First-principles data

compound & space group & system & method & remark & ⁹¹Zr Fermi contact term A$_{iso}$ [MHz] \\
\hline
monoclinic ZrO2 & P21/c & C on O's site next to Sc on Zr's site, charge +1, spin 1, on the O site with 3 Zr at a mean 2.09 Å, about C1 symmetry, nucleus: Zr with 6 O at 2.10 to 2.23 Å and 1 C at 2.37 Å, 2.37 Å from the atom with the most spin & r2SCAN on HSE06 geometries & the isotropic part is numerically unsure by about 3 MHz; the isotropic part lacks core polarization; in a test radical the isotropic part was over 25% off the all-electron value & -31.0 \\